According to r2SCAN+rVV10, TlBr3 [No. 148] has a mean Bader charge on thallium atoms of 1.15 e and a mean Bader charge on bromine atoms of -0.38 e.
According to r2SCAN+rVV10, CsDyCdSe3 [No. 63] has an elastic constant C11 of 65.3 GPa, an elastic constant C12 of 15.7 GPa, an elastic constant C13 of 14.3 GPa, an elastic constant C22 of 35.6 GPa, an elastic constant C23 of 10.6 GPa and an elastic constant C33 of 82.0 GPa.
At the r2SCAN meta-GGA level, Ta2As [Pnnm] shows an average Bader volume of Ta of 16.1 Å^3 and an average Bader volume of As of 18.8 Å^3.
According to r2SCAN+rVV10 shifted to the HSE06 gap, Dy-BTC (C9H3DyO6) has an ordinary index no at 589 nm (E ⊥ c) of 1.51 and a n (E ∥ c, λ = 589 nm) of 1.60.
According to r2SCAN+U, KFeBP2O8(OH) [P21/c] has an elastic constant C46 of 21.5 GPa.
According to r2SCAN meta-GGA, CaPdSi [No. 14] has an elastic constant C44 of 42.2 GPa, an elastic constant C55 of 45.5 GPa, an elastic constant C66 of 34.2 GPa, an elastic constant C15 of -6.7 GPa, an elastic constant C25 of 8.7 GPa and an elastic constant C35 of -3.2 GPa.
At the r2SCAN meta-GGA level, Ni2Ta9S6 [P-62m] shows an ε2^inter(3 eV) of 12 and an ε2^inter(5 eV) of 9.9.
At the r2SCAN+rVV10 level, BaSr2As [R3m] shows a logarithmic derivative of the magnetic moment with respect to volume of -0.08 and a bulk modulus of 14.6 GPa.
According to r2SCAN meta-GGA, Ti4Mn3Pt [No. 47] has an unscreened plasma energy of the conduction electrons of 3.98 eV, a lowest unscreened intraband plasma energy over electric-field directions of 3.49 eV, a lowest plasmon energy of 14.90 eV, a solar absorptance of an opaque sample of 42 %, a T_lum (film thickness 10 nm) of 19 % and a bandwidth of hyperbolic dispersion of 0.00 eV.
At the r2SCAN meta-GGA level, pyrite-type OsTe2 shows a lightness in the CIE L*a*b* color space of 74, a color coordinate a* of -1, a CIELAB b* of 0.00 and a colour coordinate C* (CIELAB) of 1.
According to r2SCAN meta-GGA, NdB2C2 [No. 127] has a Nd 5d contribution to N(EF) in states per eV per Nd atom of 0.54, a B 2p contribution to N(EF) in states per eV per B atom of 0.11 and a C 2p contribution to N(EF) in states per eV per C atom of 0.065.
According to r2SCAN shifted to the HSE06 gap, NaP4N7 [No. 15] has a refractive index in the long-wavelength limit of 1.95, a high-frequency dielectric constant ε∞ of 3.81, an index of refraction n for 589 nm light of 1.98, a zero-frequency electronic birefringence Δn(0) of 0.040, an optical anisotropy Δn (589 nm) of 0.044 and an Abbe value of 46.
At the r2SCAN+rVV10 level, BiSb7Te12 [C2/m] shows a shear modulus of 19.8 GPa, a Young's modulus of 49.0 GPa, a lateral contraction ratio ν of 0.23, a ρ of 6.50 g/cm3, a bulk modulus of 28.3 GPa and an elastic anisotropy index Aᵁ of 1.7.
According to r2SCAN meta-GGA, BaPt2Au4 [No. 139] has an atomic volume of 19.8 Å^3/atom.
According to r2SCAN+rVV10, RbYSnS3 [Pnma] has a number of 4p electrons per rubidium atom in filled states of 6.0, a centroid of the occupied Rb 4p PDOS (E_VBM = 0) of -11.28 eV, a number of 4d electrons per yttrium atom in filled states of 1.7, a number of 5s electrons per tin atom in filled states of 1.6, a centroid of the occupied Sn 5s PDOS (E_VBM = 0) of -6.24 eV and a number of 5p electrons per tin atom in filled states of 2.0.
According to r2SCAN meta-GGA, Ca3Ni7In2 [No. 166] has an ε2^inter(0.5 eV) of 99, an ε2^inter(0.75 eV) of 55, an ε2^inter(1 eV) of 42, an ε2^inter(1.25 eV) of 27, an ε2^inter(1.5 eV) of 21 and an ε2^inter(2 eV) of 14.